Calculated properties

ferroelectric orthorhombic HfO2, Zr–La defect pair (Zr_Hf–La_Hf), charge 0, spin 1/2, about C1 symmetry, nucleus: Hf with 7 O at 2.02 to 2.25 Å, 2.1 Å from the atom with the most spin by DD-PBE0 on HSE06 geometries (remark: a lower, rearranged state exists; the electron may be partly the host's own; the isotropic part lacks core polarization) -> isotropic hyperfine coupling constant of ¹⁷⁷Hf -23.9 MHz, axial part (A∥ − A_iso)/2 of the ¹⁷⁷Hf hyperfine tensor -0.86 MHz
HfZrO4 (space group Pc), C on O's site next to Y on Zr's site, polar orthorhombic phase, Hf and Zr in alternate (001) planes, charge +2, spin 1/2, on the O site with 2 Hf and 2 Zr at a mean 2.19 Å, about C1 symmetry, nucleus: Hf with 7 O at 2.03 to 2.27 Å, 3.23 Å from the atom with the most spin by HSE06 hybrid DFT (remark: the isotropic part lacks core polarization) -> isotropic hyperfine coupling constant of ¹⁷⁷Hf 29.8 MHz, axial part (A∥ − A_iso)/2 of the ¹⁷⁷Hf hyperfine tensor 1.90 MHz